Computed values

With CHGNet 0.3.0 (machine-learned potential), we obtain for KRbCo2O3 (R-3m) (remark: not the ground state; without LO-TO splitting) a top optical phonon of 956 cm-1.
Calculations on V6SnSb (Pm-3, cubic) with GGA-PBE yield a volume of 15 Å³/atom.
With GGA-PBE, we obtain for ordered Sn0.1Ge0.2Si0.7 (R3m, rhombohedral) (+1.5% isotropic strain within the (0001) plane) a volume of 23 Å³/atom.
With SCAN, we obtain for ScAl2GaO6 (R3, rhombohedral) (remark: doubtful: it includes the strain energy of another functional's geometry) an energy of formation of -3.2 eV/atom.
With r2SCAN+rVV10, we obtain for Ga2SeS (P3m1) a hole mass (harmonic mean over directions) of 0.342 m_e.
With r²SCAN, we obtain for SnSi5C6 (P31m, trigonal) a mean electron mass of 0.38 m_e.
With MACE-MPA-0 (machine-learned potential), we obtain for In4Al2N3As3 (Pmm2, orthorhombic) (-3% isotropic strain within the (001) plane) (remark: doubtful: it relaxed to a cell whose proportions differ from the given one's by over 8%) a volume of 19 Å³/atom.
Calculations on SrAl2ZrO6 (R32) with GGA-PBEsol (remark: doubtful) yield a hole mass (harmonic mean over directions) of 1.938 m_e.
Calculations on In2BSb3 (I-4m2) with GGA-PBE yield a density of states within about 0.2 eV of the Fermi level of 0.135 states/eV per atom.
Calculations on TaSbO5 (Cmmm, orthorhombic) (pressurized to 10 GPa) with SCAN yield a computed band gap of 1.2 eV.
With rSCAN, we obtain for Fe3SeO6 (R3) (on the lattice of Fe3SO6) (remark: doubtful: the average over energy may be far from the value at the Fermi level itself, and can even change the other way) a density of states within about 0.2 eV of the Fermi level of 0.726 states/eV per atom and a spin polarisation near the Fermi level of -33.39 %.
With GGA-PBE, we obtain for GeZrO3 (Pm-3m, cubic) a density of 5.033 g/cm³, a mean distance to the nearest neighbour of 2.230 Å, a lattice constant a of 4.119 Å and a mean distance from the Zr site to its 6 nearest neighbours of 2.060 Å.